Calculated properties

TiSiO₄ (F4̄3m, no. 216) | PBE+U (remark: doubtful) | hole mass (harmonic mean over directions) 1.700 m_e
Ca2PbHfO6 (I4/m) | WC (remark: doubtful) | hole mass (harmonic mean over directions) 4.604 m_e
Mg₅Zn₂O₇ (C2/m, no. 12) | GGA-PBEsol | hole mass (harmonic mean over directions) 1.570 m_e
YPaO4 (I41/amd), +3% biaxial strain in the (001) plane | r²SCAN | hole mass (harmonic mean over directions) 1.115 m_e | energy relative to the unstrained cell 30.90 meV/atom | mean in-plane stress, positive in tension 12.29 GPa
Ge3SiO8 (R-3), -0.8% uniaxial strain along [1-100] | PBE+D3 | hole mass (harmonic mean over directions) 0.817 m_e
wurtzite AlSb, biaxially strained by -4.5% in the (0001) plane | GLLB-SC | hole mass (harmonic mean over directions) 0.267 m_e; vs measured: unstrained AlSb (F-43m): hole mass = 0.4 m_e
CsLuTi₂O₆ (Amm2, no. 38), P = 1.5 GPa | revTPSS | hole mass (harmonic mean over directions) 1.339 m_e
In₈GeSiO₁₆ (P1̄, no. 2), P = 6 GPa | GGA-PBE (remark: doubtful) | hole mass (harmonic mean over directions) 4.818 m_e
AgLi2CuS2 (P-6m2) | GGA-PBEsol (remark: doubtful: the gap is so narrow that the bands may be inverted) | hole mass (harmonic mean over directions) 0.143 m_e
CuAu-ordered GaAlAs₂, biaxially strained by -1% in the (001) plane | rSCAN | hole mass (harmonic mean over directions) 0.193 m_e | energy relative to the unstrained cell 2.418 meV/atom | mean in-plane stress, positive in tension -1.306 GPa
Ba3Ti2SnO9 (Cmmm), at 10 GPa | r²SCAN (remark: doubtful) | hole mass (harmonic mean over directions) 1.192 m_e
diamond (C), biaxially strained by -0.5% in the (001) plane | GGA-PBE | hole mass (harmonic mean over directions) 0.345 m_e | energy relative to the unstrained cell 1.104 meV/atom | mean in-plane stress, positive in tension -5.840 GPa; vs measured: unstrained C (diamond, Fd-3m): hole mass = 0.75 m_e (298 K)
AlB5N6 (Amm2) | GFN1-xTB (tight binding) (remark: doubtful: it relaxed to a cell whose proportions differ from the given one's by over 8%) | hole mass (harmonic mean over directions) 1.802 m_e
MoW₃S₂Se₆, free-standing 2D crystal, under an in-plane biaxial strain of -1% | GGA-PBEsol | hole mass (harmonic mean over directions) 0.508 m_e | energy relative to the unstrained cell 3.191 meV/atom | mean in-plane stress, positive in tension -1.637 N/m
rock-salt AgCl (Fm3̄m, no. 225), biaxially strained by -0.5% in the (001) plane | GGA-PBEsol | hole mass (harmonic mean over directions) 0.597 m_e
WMo₃S₄Se₄ (P3m1, no. 156), biaxially strained by -2% in the (0001) plane | r2SCAN+rVV10 | hole mass (harmonic mean over directions) 1.184 m_e
SrLaInO4 (I4mm) | GGA-PBEsol | hole mass (harmonic mean over directions) 0.707 m_e
Cs₂SnSe₃ (C2/m, no. 12) | MS2 (remark: doubtful) | hole mass (harmonic mean over directions) 1.790 m_e
K₂AuAs (Cmcm, no. 63), biaxially strained by -2% in the (001) plane | GGA-PBE (remark: doubtful) | hole mass (harmonic mean over directions) 1.274 m_e
Ge₃N₄ (I4̄3d, no. 220) | LDA (remark: doubtful) | hole mass (harmonic mean over directions) 1.518 m_e
WMoSe4 (P-6m2), +2.4% biaxial strain in the (0001) plane | LDA | hole mass (harmonic mean over directions) 0.748 m_e | energy relative to the unstrained cell 15.43 meV/atom | mean in-plane stress, positive in tension 5.324 GPa
Si3Ge3N8 (R3), +4.5% uniaxial strain along [0001] | r²SCAN (remark: doubtful) | hole mass (harmonic mean over directions) 1.335 m_e
ZnHfO₃ (R3c, no. 161), biaxially strained by +2% in the (112̄0) plane | GGA-PBE | hole mass (harmonic mean over directions) 1.984 m_e | mean in-plane stress, positive in tension 5.086 GPa
LiBeAs (P4/nmm, no. 129), -1% [100] uniaxial strain | GGA-PBE | hole mass (harmonic mean over directions) 0.286 m_e